Simulation summary

Q: What does PBEsol give for Mg6ZnAl (space group P4/mmm, No. 123)?
A: The average DOS within approximately ±0.2 eV of the Fermi level is 0.397 states/eV per atom.

Task: estimate the HSE06 result for SrPdAs (space group P-6m2, No. 187) (remark: doubtful: the average over energy may be far from the value at the Fermi level itself, and can even change the other way).
Answer: average DOS within approximately ±0.2 eV of the Fermi level 0.365 states/eV per atom

Q: What does vdW-DF-C09 give for Nb5S2 (space group I4/mmm)?
A: The average DOS within approximately ±0.2 eV of the Fermi level is 0.683 states/eV per atom.

Task: estimate the HSE06 result for FeB-type titanium monosilicide (space group Pnma, No. 62) (+1.5% shear deformation between [010] and [001]).
Answer: average DOS within approximately ±0.2 eV of the Fermi level 0.197 states/eV per atom, strain-induced change in total energy 1.072 meV/atom and shear stress component 1.567 GPa

Task: estimate the OFR2 result for MgHfNbC (space group P2/m).
Answer: average DOS within approximately ±0.2 eV of the Fermi level 0.642 states/eV per atom

Q: What does r2SCAN+rVV10 give for Cu2SnSe2Te (space group Imm2)?
A: The average DOS within approximately ±0.2 eV of the Fermi level is 0.036 states/eV per atom.

Task: estimate the revTPSS result for ordered WGe0.5Sn1.5 (space group Cm, No. 8) (+4.5% shear deformation between [010] and [001]).
Answer: average DOS within approximately ±0.2 eV of the Fermi level 0.275 states/eV per atom

Task: estimate the LDA result for Ir2CuZn5 (space group I4/mmm, No. 139).
Answer: average DOS within approximately ±0.2 eV of the Fermi level 0.391 states/eV per atom

Task: estimate the rSCAN result for A15 Mo3Si (space group Pm-3n) (-1.5% uniaxial strain along [001]) (remark: doubtful).
Answer: average DOS within approximately ±0.2 eV of the Fermi level 0.472 states/eV per atom

Task: estimate the PBEsol result for Hf4Al3 (space group P6/mmm, No. 191) ((0001) in-plane biaxial strain of +3%).
Answer: average DOS within approximately ±0.2 eV of the Fermi level 0.426 states/eV per atom, strain-induced change in total energy 27.33 meV/atom and average of the two in-plane principal stresses (tension taken as positive) 7.505 GPa

Q: What does r2SCAN give for Fe7Pt (space group P4/mmm, No. 123)?
A: The average DOS within approximately ±0.2 eV of the Fermi level is 0.382 states/eV per atom, the electron spin polarization in an energy window around E_F is -34.85 % and the highest spin moment of any atom is 2.896 Bohr magnetons.

Task: estimate the PBEsol result for Zr4AgIn3 (space group P4/mmm, No. 123).
Answer: average DOS within approximately ±0.2 eV of the Fermi level 0.653 states/eV per atom, G_VRH 51.24 GPa, isotropic Young's modulus in the Voigt–Reuss–Hill (VRH) scheme 132.7 GPa, C11 161.7 GPa, C12 68.11 GPa and C13 89.83 GPa